Computed values

r²SCAN+rVV10 predicts that S_Se in P2Se (space group #11) (site fraction 1/8) has a substitutional energy of -0.25 eV.
r2SCAN gives BaRa3Te4 (space group #221) a mh* (harmonic average over directions) of 0.438 m₀, a G_VRH of 16.59 GPa, a Young's modulus (Voigt–Reuss–Hill average) of 41.81 GPa, a mixing enthalpy with respect to Fm-3m RaTe and Fm-3m BaTe of 5.125 meV per atom, a Hill-averaged Poisson ratio of 0.260 and a longitudinal sound speed in the polycrystalline material of 2.957 km/s.
HISS predicts that the (101) surface of HfTa4Nb5 (space group P4/mmm) (9.7 Å film) (remark: doubtful: it includes the strain energy of another functional's geometry) has a surface energy of 2.44 J/m².
r2SCAN predicts that L12 Rh3V has an electronic DOS in a window of about ±0.4 eV centered on the Fermi energy of 0.679 states/eV per atom.